the insertion of CF(OH) into H3C-SiH3 by ωB97M-V (PySCF, def2-TZVPD) -> insertion barrier 106.31 kJ/mol, reaction energy -165.29 kJ/mol, singlet-triplet gap of the attacker 249.87 kJ/mol
second configuration of the Cu Σ27(115) GB with interstitial S at site 3 by r2SCAN (our DFT code, relaxing) -> segregation energy per defect -0.492 eV, boundary energy 0.333 J/m², excess volume 1.14 Å, specific resistance 0.6862 fΩ m²
substitutional Sn on Si site 2 (2 Ti and 2 Si neighbors) in layer 1 of the a-Ti0.50Si0.50/Si interface (sample 10) by HSE06 + spin-orbit coupling -> segregation energy from the bulk -0.689 eV, shift of the electron barrier 0.00943 eV
Na migration along the Si⁰–Si²⁺–O path at the Si(001)/SiO2 interface under +3.0% strain (model A, entry 11, Si–Si distance 2.33 Å, Si–O–Si angle 138°) by r2SCAN (VASP, relaxed, arrangements: 3, test path: True) -> energy change in the hop -0.480 eV, migration barrier 0.3 eV
clean Σ5(310) Mo GB by r2SCAN (our DFT code, on a learned potential's structure) -> specific resistance 0.6413 fΩ m²
a Σ7(123) grain boundary in Ir with S in hole 1 and S in hole 2 by PET-MAD (a learned potential, grain ang: 15, relaxed ang: 10) -> segregation energy per defect -1.37 eV, excess volume 1.36 Å
a Σ9(221) grain boundary in Ir with P in hole 1 by PET-MAD (a learned potential, grain ang: 18, relaxed ang: 13) -> segregation energy per defect -1.30 eV, excess volume 0.654 Å
Ga for Si in the film (site 1, with 2 Ti and 4 Si as neighbours) at a contact of amorphous Ti0.50Si0.50 on Si, sample 6 by HSE06 + spin-orbit coupling -> segregation energy from the bulk -1.17 eV, shift of the electron barrier 0.106 eV